DFT results

Calculations on a complex of Ta replacing Zr and Mg replacing Zr in monoclinic zirconium oxide (charge 0, spin 1/2, about C1 symmetry, nucleus: Ta with 7 O at 1.87 to 2.29 Å, part of the defect, 4.26 Å from the atom with the most spin) with r2SCAN on HSE06 geometries (remark: this charge is never the stable one) yield an atomic spin population (Voronoi partitioning) of 0.000 electrons.
With DD-PBE0 on HSE06 geometries, we obtain for a complex of Ge replacing Si and B replacing C in 4H-silicon carbide (4H polytype, charge +1, spin 1, on the hexagonal site of Si and the quasi-cubic site of C, about C1 symmetry, nucleus: Ge with 3 C at 1.94 to 1.96 Å and 1 B at 2.04 Å, part of the defect, 2.04 Å from the atom with the most spin) (remark: the ground state is unsure) an atomic spin population (Voronoi partitioning) of 0.080 electrons.
With DD-PBE0 on HSE06 geometries, we obtain for S on O's site next to W on Hf's site in monoclinic HfO2 [P21/c] (charge 0, spin 1, on the O site with 3 Hf at a mean 2.08 Å, about C1 symmetry, nucleus: Hf with 6 O at 2.03 to 2.25 Å and 1 S at 2.53 Å, 3.49 Å from the atom with the most spin) an atomic spin population (Voronoi partitioning) of 0.011 electrons.
With PBEsol on HSE06 geometries, we obtain for a substitutional Co dopant in diamond-cubic germanium (at the measured lattice, charge 0, spin 1/2, about C3v symmetry, nucleus: Ge with 4 Ge at 2.44 to 2.46 Å, 3.99 Å from the atom with the most spin, mean of 3 alike) (remark: another electronic state than HSE06's; may be spin-contaminated) an atomic spin population (Voronoi partitioning) of 0.010 electrons.
With r2SCAN on HSE06 geometries, we obtain for a complex of Y replacing Hf and Sc replacing Hf in ordered Hf0.5Zr0.5O2 [Pc, No. 7] (polar orthorhombic phase, Hf and Zr in alternate (001) planes, charge -1, spin 1/2, about C1 symmetry, nucleus: Sc with 7 O at 2.05 to 2.32 Å, part of the defect, 2.05 Å from the atom with the most spin) (remark: this charge is never the stable one) an atomic spin population (Voronoi partitioning) of -0.016 electrons.
Calculations on Ga on As's site next to Zn on Ga's site in zinc-blende GaAs [F-43m] (charge 0, spin 1/2, about Cs symmetry, nucleus: Ga with 3 As at 2.42 to 2.47 Å and 1 Ga at 2.50 Å, 2.5 Å from the atom with the most spin, mean of 2 alike) with PBEsol on HSE06 geometries (remark: probably depends on the cell's size) yield an atomic spin population (Voronoi partitioning) of 0.092 electrons.
With HSE06 hybrid DFT, we obtain for Te on Si's site next to interstitial F in diamond cubic Si [Fd-3m] (charge 0, spin 1/2, about C3v symmetry, nucleus: Si with 3 Si at 2.34 Å and 1 Te at 2.61 Å, with the most spin, mean of 3 alike) (remark: the cell is far too small for this state; sensitive to the k-mesh) an atomic spin population (Voronoi partitioning) of 0.064 electrons, a s-projected spin magnetization within the atom's PAW sphere of 0.001 electrons, a l = 1 component of the spin population in the atom's PAW sphere of 0.019 electrons and an integrated d spin density inside the atomic PAW sphere of 0.001 electrons.
With r2SCAN on HSE06 geometries, we obtain for a complex of N replacing O and N replacing O in cubic yttrium(III) oxide [Ia-3, No. 206] (charge +2, spin 1, about C2 symmetry, nucleus: Y with 4 O at 2.18 to 2.21 Å and 2 N at 2.36 Å, 2.36 Å from the atom with the most spin) an atomic spin population (Voronoi partitioning) of 0.068 electrons.
With r2SCAN on HSE06 geometries, we obtain for Mg on C's site next to O on C's site in C [Fd-3m] (charge +1, spin 3/2, about Cs symmetry, nucleus: C with 4 C at 1.52 to 1.55 Å, 5.38 Å from the atom with the most spin, mean of 2 alike) (remark: the ground state is unsure) an atomic spin population (Voronoi partitioning) of 0.040 electrons.